DFT results

[r2SCAN] MgNbOsGa intermetallic (#216), (110) facet, thickness t = 15.5 Å: surface energy = 2.00 J/m²
[r2SCAN] potassium lithium zinc oxide KLiZnO2 (#12), (110) facet, thickness t = 9.4 Å: surface energy = 1.04 J/m²
[vdW-DF3-opt2] Ti3CuAl2 intermetallic (#10), (001) facet, thickness t = 20.5 Å (remark: doubtful: it includes the strain energy of another functional's geometry): surface energy = 1.96 J/m²
[r2SCAN] HfZr2Rh3 (Immm), (001) surface, 14.9 Å film: surface energy = 1.62 J/m²
[PBEsol] HfCoNiIn intermetallic (#216), (110) facet, thickness t = 8.7 Å: surface energy = 1.78 J/m²
[PET-OMat-S (machine-learned potential)] rubidium silver telluride RbAg3Te2 (#12), (110) facet, thickness t = 8.7 Å: surface energy = 0.19 J/m²
[r2SCAN+SOC] (100) RhAsS surface (#31), thickness t = 9.1 Å: surface energy = 1.53 J/m²
[MACE-MPA-0 (machine-learned potential)] NaO2Cl (C2/c), (100) surface, 14.5 Å film: surface energy = 0.26 J/m²
[MACE-MPA-0 (machine-learned potential)] FePd5Cu6 (Immm), (001) surface, 17.2 Å film: surface energy = 1.33 J/m²
[r2SCAN+SOC] Nb5WMo4 intermetallic (#123), (101) facet, thickness t = 12.5 Å: surface energy = 3.23 J/m²
[BEEF-vdW] Sc2Pt2In intermetallic (#127), (100) facet, thickness t = 11.3 Å (remark: doubtful: it includes the strain energy of another functional's geometry): surface energy = 1.42 J/m²
[EAM (force field)] Fe2Co2Al intermetallic (#166), (0001) facet, thickness t = 12.4 Å: surface energy = 2.14 J/m²
[PBEsol] IrO2 (P42/mnm), (100) surface, 4.5 Å film: surface energy = 2.10 J/m²
[SevenNet-l3i5 (machine-learned potential)] nickel hafnium silicide Ni2HfSi (#51), (001) facet, thickness t = 12.1 Å: surface energy = 2.20 J/m²
[HSE06] indium aluminum phosphide InAl3P4 (#8), (010) facet, thickness t = 5.9 Å: surface energy = 0.86 J/m²
[EAM (force field)] Co5Ag3 intermetallic (#44), (100) facet, thickness t = 5.3 Å: surface energy = 1.50 J/m²